SiO₂ (amorphous), reaction Si-O + HCl → Si-Cl + H-O of one molecule with one Si-O bond, at one 1.63 Å bond picked for a low product, with the attacked Si bonded to 4 O, and the leaving O to 2 Si at an angle of 143° to the bond / r2SCAN+rVV10 (remark: barely checked against measurements; a learned potential made the glass; probably about 0.2 eV too low, to judge by coupled cluster on molecules) / barrier height ΔE‡ relative to the infinitely separated molecule and glass 0.91 eV / barrier height from the molecule's lowest-energy configuration adjacent to the bond 1.38 eV
clean Ru(0001), reaction AlMe3 → C3H8Al* + H* (by C-H scission; AlMe3 = trimethylaluminium) at a full inhibitor layer of butanethiol (bound by BuSH → C4H9S* + ½ H2; 5.7 per nm²), less one molecule per cell,, 1.57 nm² cell / r2SCAN+rVV10 (remark: not checked against measurements; from a constrained structure, not a true saddle; the top may be a constrained point on the way into the layer) / ETS relative to the separated reactants -0.28 eV / ΔETS = ETS(with inhibitor) − ETS(without inhibitor), best site on each surface 1.43 eV
amorphous HfO2 with 6.7 OH per nm², reaction [C2H5O]* + HfI4 → I* + [C2H5O]HfI3 at a full inhibitor layer of ethanol (bound by EtOH + OH* → C2H5O* + H2O; 5.9 per nm²), 1.19 nm² cell / rev-vdW-DF2//r2SCAN+rVV10 (remark: not checked against measurements; from a constrained structure, not a true saddle; one patch of a glass that a learned potential made; the products lie above the transition state) / ETS relative to the separated reactants 0.09 eV
clean W(110), reaction MoO2Cl2 → MoO2Cl* + Cl* at a full inhibitor layer of acetic acid (bound by AcOH → C2H3O2* + ½ H2; 7.4 per nm²), less one molecule per cell,, 1.48 nm² cell / r2SCAN+rVV10 (remark: not checked against measurements; an unconfirmed saddle; the inhibitors move aside, over an unknown barrier) / ETS relative to the separated reactants 0.27 eV / surface reaction barrier starting from the adsorbed state 1.87 eV
a-Si₃N₄ with 4.3 NH₂/nm² and 4.3 NH/nm², reaction N-H* + MoO2Br2 → N-MoO2Br* + HBr at a full inhibitor layer of acetic acid (bound by AcOH + NH2* → C2H3O2* + NH3; 4.3 per nm²), less one molecule per cell,, 1.16 nm² cell / rev-vdW-DF2//r2SCAN+rVV10 (remark: not checked against measurements; its edge-sharing tetrahedra may be unusually reactive; one patch of a glass that a learned potential made; the slab has a lower form) / ETS relative to the separated reactants 0.17 eV / surface reaction barrier starting from the adsorbed state 1.24 eV / ΔETS = ETS(with inhibitor) − ETS(without inhibitor), best site on each surface 0.91 eV / energy change of reaction from isolated reactants to adsorbed products -0.13 eV / reaction energy from the separated reactants to the separated products 0.14 eV
amorphous Al2O3, reaction Al-O + H2O → Al-OH + H-O of one molecule with one Al-O bond, at one 1.83 Å bond picked for a low transition state and for a low product, with the attacked Al bonded to 5 O, and the leaving O to 3 Al at angles of 118° and 148° to the bond / PBE0-D3(BJ) on r2SCAN+rVV10 geometries (remark: barely checked against measurements; a learned potential made the glass; other bonds change too; probably about 0.2 eV too low, to judge by coupled cluster on molecules; the search is unsure in glasses with a metal; includes a lasting rearrangement of the glass) / barrier height ΔE‡ relative to the infinitely separated molecule and glass -0.88 eV